Formula & Case & Functional & Remark & Result \\
\hline
OH-terminated amorphous Al$_2$O$_3$ (7.2 OH nm⁻²) & reaction O-H* + Mo(MeCp)(CO)2(NO) → O-Mo(CO)2(NO)* + MeCpH (Mo(MeCp)(CO)2(NO) = dicarbonyl(methylcyclopentadienyl)(nitrosyl)molybdenum) at a full inhibitor layer of acetylacetone (enol) (bound by Hacac + OH* → C5H7O2* + H2O; 3.6 per nm²), 1.11 nm² cell, gas at 10 Pa & transition-state theory on HSE06-D3(BJ)//r2SCAN+rVV10 & not checked against measurements; a surface atom is drawn up, over an unknown barrier; an unconfirmed saddle; one patch of a glass that a learned potential made; the slab has a lower form; with estimated vibrations & log k (base 10, k in s⁻¹) for the surface reaction from the adsorbed state at 250 °C -16.4 \\
hydroxylated monoclinic ZrO$_2$(-111) with 4.5 bridging OH nm⁻² & reaction O-H* + HfCl4 → O-HfCl3* + HCl at a full inhibitor layer of (dimethylamino)trimethylsilane (bound by SiMe3(NMe2) + H* → SiC3H9* + C2H7N; 3.0 per nm²), 1.33 nm² cell, gas at 10 Pa & transition-state theory on rev-vdW-DF2//r2SCAN+rVV10 & not checked against measurements; a higher saddle may lie on the way; from a constrained structure, not a true saddle; the true top may be higher; with estimated vibrations & log k (base 10, k in s⁻¹) for the surface reaction from the adsorbed state at 250 °C -1.2 \\
amorphous SiO2 with 4.1 F per nm² & reaction F* + SiMe3(NMe2) → NMe2* + SiMe3F (SiMe3(NMe2) = (dimethylamino)trimethylsilane), 1.45 nm² cell, gas at 10 Pa & transition-state theory on rev-vdW-DF2//r2SCAN+rVV10 & this method missed its lab check on sticking probabilities; one patch of a glass that a learned potential made; the slab has a lower form; with estimated vibrations & log k (base 10, k in s⁻¹) for the surface reaction from the adsorbed state at 250 °C -0.7 \\
clean (110) surface of molybdenum & reaction Mo(PhEt)2 → Mo(PhEt)* + PhEt* (Mo(PhEt)2 = bis(ethylbenzene)molybdenum) at a full inhibitor layer of bis(dimethylamino)dimethylsilane (bound by SiMe2(NMe2)2 → SiC6H17N2* + ½ H2; 2.0 per nm²), 1.54 nm² cell, gas at 10 Pa & transition-state theory on optB88-vdW//r2SCAN+rVV10 & not checked against measurements; a higher saddle may lie on the way; from a constrained structure, not a true saddle; the inhibitors move aside, over an unknown barrier; with estimated vibrations & log k (base 10, k in s⁻¹) for the surface reaction from the adsorbed state at 250 °C -23.3 \\
a-Si$_2$N$_2$O with NH$_2$, OH and NH surface densities of 1.7, 3.4 and 3.4 nm⁻² & reaction GeH4 → GeH3* + H* (with the H going to the surface's N or O, opening one of the surface's Si-N bonds), 1.18 nm² cell, gas at 10 Pa & transition-state theory on rev-vdW-DF2//r2SCAN+rVV10 & this method missed its lab check on sticking probabilities; an unconfirmed saddle; its edge-sharing tetrahedra may be unusually reactive; one patch of a glass that a learned potential made; the slab has a lower form; with estimated vibrations & log k (base 10, k in s⁻¹) for the surface reaction from the adsorbed state at 250 °C -4.1 \\
bare Ru(0001) & reaction Hf(OiPr)4 → Hf(OiPr)3* + OiPr* (Hf(OiPr)4 = tetraisopropoxohafnium) at a full inhibitor layer of butanethiol (bound by BuSH → C4H9S* + ½ H2; 5.7 per nm²), less one molecule per cell,, 1.57 nm² cell, gas at 10 Pa & transition-state theory on rev-vdW-DF2//r2SCAN+rVV10 & not checked against measurements; from a constrained structure, not a true saddle; with estimated vibrations & log k (base 10, k in s⁻¹) for the surface reaction from the adsorbed state at 250 °C -28.1 \\
bare TiN(100) surface & reaction [C4H10O3P]* + Mo(cht)(CO)3 → [C4H10O3P]Mo(cht)(CO)2* + CO (Mo(cht)(CO)3 = tricarbonyl(cycloheptatriene)molybdenum) at a full inhibitor layer of butylphosphonic acid (bound by BuPO3H2 → PC4H10O3* + ½ H2; 5.6 per nm²), 1.78 nm² cell, gas at 10 Pa & transition-state theory on rev-vdW-DF2//r2SCAN+rVV10 & not checked against measurements; a structure isn't fully relaxed; from a constrained structure, not a true saddle; with estimated vibrations & log k (base 10, k in s⁻¹) for the surface reaction from the adsorbed state at 250 °C -82.1 \\
amorphous Si$_3$N$_4$ with 4.3×10¹⁴ cm⁻² NH$_2$ and 4.3×10¹⁴ cm⁻² NH & reaction Hacac → acac* + H* (by O-H scission, opening one of the surface's Si-N bonds; Hacac = acetylacetone (enol)), 1.16 nm² cell, gas at 10 Pa & transition-state theory on rev-vdW-DF2//r2SCAN+rVV10 & this method missed its lab check on sticking probabilities; its edge-sharing tetrahedra may be unusually reactive; one patch of a glass that a learned potential made; the slab has a lower form; with estimated vibrations & log k (base 10, k in s⁻¹) for the surface reaction from the adsorbed state at 250 °C 7.6 \\
clean (110) surface of tungsten & reaction [C3H9O3Si]* + HfCl4 → Cl* + [C3H9O3Si]HfCl3* at a full inhibitor layer of trimethoxy(phenyl)silane (bound by SiPh(OMe)3 → SiC9H13O3* + ½ H2; 1.3 per nm²), 1.48 nm² cell, gas at 10 Pa & transition-state theory on rev-vdW-DF2//r2SCAN+rVV10 & not checked against measurements; a lower path may exist; from a constrained structure, not a true saddle; the top may be a constrained point on the way into the layer; with estimated vibrations & log k (base 10, k in s⁻¹) for the surface reaction from the adsorbed state at 250 °C 7.4 \\
Si(110), with one H on each top Si atom & reaction GeH4 → GeH3* + H* (opening one of the surface's Si-Si bonds), 1.25 nm² cell, gas at 10 Pa & transition-state theory on ωB97M-V//r2SCAN+rVV10 & r2SCAN+rVV10 missed its lab check on sticking probabilities; with estimated vibrations & log k (base 10, k in s⁻¹) for the surface reaction from the adsorbed state at 250 °C -15.6 \\
clean (111) surface of copper & reaction Hf(OtBu)4 → Hf(OtBu)3* + OtBu* (Hf(OtBu)4 = tetrakis(tert-butoxo)hafnium) at a full inhibitor layer of 3-hexyne (bound by hexyne → C6H9* + ½ H2; 2.7 per nm²), 1.48 nm² cell, gas at 10 Pa & transition-state theory on optB88-vdW//r2SCAN+rVV10 & not checked against measurements; a higher saddle may lie on the way; an unconfirmed saddle; with estimated vibrations & log k (base 10, k in s⁻¹) for the surface reaction from the adsorbed state at 250 °C -20.8 \\
bare TiSi$_2$ (C54) (001) & reaction MoCl5 → MoCl4* + Cl* at a full inhibitor layer of trimethoxy(propyl)silane (bound by Si(nPr)(OMe)3 → SiC5H13O2* + CH3O*; 1.3 per nm²), 1.57 nm² cell, gas at 10 Pa & transition-state theory on rev-vdW-DF2//r2SCAN+rVV10 & not checked against measurements; an unconfirmed saddle; its electronic state is in doubt; other bonds change too; the inhibitors move aside, over an unknown barrier; the slab has a lower form; with estimated vibrations & log k (base 10, k in s⁻¹) for the surface reaction from the adsorbed state at 400 °C 12.3 \\
aminated m-HfO$_2$(001) with 3.8 bridging NH$_2$/nm² and 3.8 bridging OH/nm² & reaction O-H* + SiMe3(NMe2) → O-SiMe3* + HNMe2 (SiMe3(NMe2) = (dimethylamino)trimethylsilane), 1.06 nm² cell, gas at 10 Pa & transition-state theory on HSE06-D3(BJ)//r2SCAN+rVV10 & r2SCAN+rVV10 missed its lab check on sticking probabilities; a lower path may exist; the slab has a lower form; with estimated vibrations & log k (base 10, k in s⁻¹) for the surface reaction from the adsorbed state at 250 °C -10.4 \\
OH-terminated amorphous Ta$_2$O$_5$ (4.7 OH nm⁻²) & reaction Ru(PhEt)(Et-chd) → Ru(PhEt)* + Et-chd (Ru(PhEt)(Et-chd) = (1-ethyl-1,4-cyclohexadiene)(ethylbenzene)ruthenium), 1.27 nm² cell, gas at 10 Pa & transition-state theory on rev-vdW-DF2//r2SCAN+rVV10 & this method missed its lab check on sticking probabilities; a lower path may exist; a structure isn't fully relaxed; one patch of a glass that a learned potential made; the saddle may be that of another motion; the slab has a lower form; with estimated vibrations & log k (base 10, k in s⁻¹) for the surface reaction from the adsorbed state at 250 °C -14.8 \\
amorphous TiO2 with 4.1 OH groups per square nanometer and the Mo(CO)5 adsorbate left when Mo(CO)6 reacts and CO leaves & reaction Mo(CO)5* + H2 → Mo(CO)4(H2)* + CO, at a gas pressure of 10 Pa, in a 1.46 nm² simulation cell & transition-state theory on optB88-vdW//r2SCAN+rVV10 & not checked against measurements; one patch of a glass that a learned potential made; the ligand could probably leave far faster unaided & log k (base 10, k in s⁻¹) for the surface reaction from the adsorbed state at 250 °C 3.0 \\
amorphous WO$_3$ slab with a surface OH density of 4.1 per nm², modeling the native oxide on tungsten & reaction butanal → butanal* (bound by its C and its O), 1.46 nm² cell, gas at 10 Pa & transition-state theory on optB88-vdW//r2SCAN+rVV10 & r2SCAN+rVV10 missed its lab check on sticking probabilities; a higher saddle may lie on the way; an unconfirmed saddle; from a constrained structure, not a true saddle; one patch of a glass that a learned potential made; with estimated vibrations & log k (base 10, k in s⁻¹) for the surface reaction from the adsorbed state at 250 °C 1.5 \\